{"formula": "(2×1) phase of H-covered Ge(001)", "case": "reaction H(g) + H* → H2(g) (abstraction by a radical) at a surface Ge atom, 2.56 nm² surface cell", "xc": "HSE06-D3(BJ)//r2SCAN+rVV10 with a CCSD(T) cluster correction", "remark": "not checked against measurements", "ΔE_rxn from the separated reactants to the separated products [eV]": -1.43, "E(adsorbed products) − E(separated reactants), before desorption [eV]": -1.46, "desorption energy of the volatile product [eV]": 0.03}
{"formula": "amorphous TiO2 surface with an OH density of 4.1 nm⁻²", "case": "reaction Ti(NMe2)4 → Ti(NMe2)3* + NMe2* (Ti(NMe2)4 = tetrakis(dimethylamido)titanium), 1.46 nm² supercell, gas pressure 10 Pa", "xc": "transition-state theory on optB88-vdW//r2SCAN+rVV10", "remark": "r2SCAN+rVV10 missed its lab check on sticking probabilities; a higher saddle may lie on the way; one patch of a glass that a learned potential made; the product can fall back, so it assumes a further step that takes 1 s; with estimated vibrations", "log10 of the net rate per site in s⁻¹ at 150 °C, for this reaction in the absence of competing ones": 2.3, "log10 of the net rate per site in s⁻¹ at 250 °C, for this reaction in the absence of competing ones": -1.9, "log10 of the net rate per site in s⁻¹ at 350 °C, for this reaction in the absence of competing ones": -4.9, "log10 of the net rate per site in s⁻¹ at 450 °C, for this reaction in the absence of competing ones": -7.0}